First-principles data

ordered In0.5Ga0.5P0.5As0.5 in Pmm2, (010) face, 10.2 Å film | r2SCAN meta-GGA | surface energy γ 0.69 J/m2
SrCu2Se2 in P-3m1, (11-20) surface, 8.2 Å film | MACE-MPA-0 (machine-learned potential) | surface energy γ 0.40 J/m2
BaCdOS in P63mc, (11-20) surface, 6.3 Å film | r2SCAN meta-GGA | surface energy γ 0.61 J/m2
Ti5Ge in Cmmm, (010) surface, 19.1 Å film | PET-OMAD-S (machine-learned potential) | surface energy γ 1.95 J/m2
Al2GaNi4Y in R-3m, (11-20) face, 4.0 Å film | HISS (remark: doubtful: it includes the strain energy of another functional's geometry) | surface energy γ 1.76 J/m2
TiWSi2C4 in P3m1, (11-20) face, 4.7 Å film | N12 (remark: doubtful: it includes the strain energy of another functional's geometry) | surface energy γ 2.07 J/m2
CuAgCo2 in R3m, (11-20) face, 7.8 Å film | r2SCAN+rVV10 (remark: doubtful: it includes the strain energy of another functional's geometry) | surface energy γ 1.78 J/m2
Pd2Sc2Ge in C2/c, (100) face, 8.5 Å film | r2SCAN meta-GGA | surface energy γ 1.56 J/m2
Al2RhRu in Fm-3m, (110) face, 8.4 Å film | HSEsol (remark: doubtful: it includes the strain energy of another functional's geometry) | surface energy γ 2.71 J/m2
Ni4Pt3Fe in Immm, (010) face, 9.4 Å film | GGA-PBEsol | surface energy γ 2.49 J/m2
In4AuRh in P4/mmm, (101) face, 14.8 Å film | BEEF-vdW (remark: doubtful: it includes the strain energy of another functional's geometry) | surface energy γ 0.62 J/m2
Sr2NiGe in R3m, (11-20) surface, 4.2 Å film | r2SCAN meta-GGA | surface energy γ 0.70 J/m2
Sr2TeH2 in I4/mmm, (100) face, 8.2 Å film | mBEEF (remark: doubtful: it includes the strain energy of another functional's geometry) | surface energy γ 0.77 J/m2
TaPt5 in C2/m, (110) surface, 14.1 Å film | r2SCAN meta-GGA | surface energy γ 2.30 J/m2
AgIn5Sb in I4mm, (100) surface, 4.9 Å film | HSE06 hybrid DFT (remark: doubtful: it includes the strain energy of another functional's geometry) | surface energy γ 0.40 J/m2
CaAl2O4 (monocalcium aluminate) in P21/m, (010) face, 9.4 Å film | revTPSS (remark: doubtful: it includes the strain energy of another functional's geometry) | surface energy γ 1.01 J/m2
SnAg5 in Cmmm, (010) face, 12.1 Å film | MACE-MPA-0 (machine-learned potential) | surface energy γ 0.91 J/m2
Y3PTe2 in P-3m1, (10-10) surface, 7.1 Å film | PET-OMat-S (machine-learned potential) | surface energy γ 0.88 J/m2
CoNi2 in P-3m1, (0001) surface, 12.0 Å film | GGA-PBEsol | surface energy γ 2.22 J/m2
AgPd8Te2 in C2/m, (110) face, 7.8 Å film | DFT-LDA (remark: doubtful: it includes the strain energy of another functional's geometry) | surface energy γ 1.62 J/m2
cubic dizirconium carbide in Fd-3m, (001) face, 9.3 Å film | PET-OMat-S (machine-learned potential) | surface energy γ 1.50 J/m2
Al5Ni4Ti in P4/mmm, (110) face, 6.0 Å film | GGA-PBEsol | surface energy γ 1.85 J/m2
CuRhTi in I4mm, (110) face, 4.4 Å film | HSE06 hybrid DFT (remark: doubtful: it includes the strain energy of another functional's geometry) | surface energy γ 1.94 J/m2
HfSc5N4 in C2/m, (100) face, 6.7 Å film | MACE-MPA-0 (machine-learned potential) | surface energy γ 1.07 J/m2
CaCs2F4 in I4/mmm, (001) face, 14.7 Å film | r2SCAN meta-GGA | surface energy γ 0.16 J/m2
AgRh2Sr6 in P-31m, (11-20) face, 11.0 Å film | HSE06 hybrid DFT (remark: doubtful: it includes the strain energy of another functional's geometry) | surface energy γ 0.56 J/m2
GaInPdBa in R3m, (11-20) face, 6.7 Å film | SevenNet-l3i5 (machine-learned potential) | surface energy γ 0.50 J/m2
TaZrN3 in Pnma, (100) face, 8.6 Å film | r2SCAN meta-GGA | surface energy γ 1.17 J/m2
Sn4Au4Cu3Ag in C2/m, (010) face, 6.5 Å film | GGA-PBEsol | surface energy γ 0.75 J/m2
CoNi4Cu in P4/mmm, (101) surface, 9.6 Å film | SevenNet-l3i5 (machine-learned potential) | surface energy γ 2.21 J/m2
Rh2PrSi2 in I4/mmm, (100) face, 4.0 Å film | vdW-DF2 (remark: doubtful: it includes the strain energy of another functional's geometry) | surface energy γ 1.25 J/m2
Cu3Zr in P63/mmc, (0001) face, 8.4 Å film | r2SCAN meta-GGA | surface energy γ 1.86 J/m2